DFT results

GGA-PBEsol run on ZrW3TiC5 (zirconium tungsten titanium carbide) [R3m], at p = 3 GPa finished: D(E) averaged from about 0.2 eV below to about 0.2 eV above E_F = 0.429 states/eV per atom